Calculated properties

r2SCAN+rVV10 with HSE06 band edges predicts that a C(S) center in stibnite (Sb2S3) (4c site, 3 Sb neighbors, mean distance 2.72 Å, chemical potentials giving the lowest formation energy: Δμ(C) = 0 eV, Δμ(S) = -0.53 eV (elemental references)) (remark: not checked against measurements) has a defect formation energy of the +5 charge state for E_F at the valence band edge of -0.10 eV, a defect formation energy of the +4 charge state for E_F at the valence band edge of 0.45 eV, a defect formation energy of the +3 charge state for E_F at the valence band edge of 1.34 eV, a defect formation energy of the +2 charge state for E_F at the valence band edge of 1.76 eV, a defect formation energy of the +1 charge state for E_F at the valence band edge of 3.22 eV and a defect formation energy of the 0 charge state for E_F at the valence band edge of 3.60 eV. r2SCAN+rVV10 with HSE06 band edges predicts that a N(i) center in rhombohedral Bi2Se3 (R-3m) (best-case growth conditions for incorporation, μ_N = -1.03 eV with the elemental standard state as zero) (remark: a lower state may be missing; not checked against measurements) has a defect formation energy of the +2 charge state for E_F at the valence band edge of 3.46 eV, a defect formation energy of the +1 charge state for E_F at the valence band edge of 3.70 eV, a defect formation energy of the 0 charge state for E_F at the valence band edge of 4.09 eV, a defect formation energy of the -1 charge state for E_F at the valence band edge of 4.30 eV, a defect formation energy of the -3 charge state for E_F at the valence band edge of 6.61 eV and a defect formation enthalpy with the Fermi energy at midgap of 3.90 eV.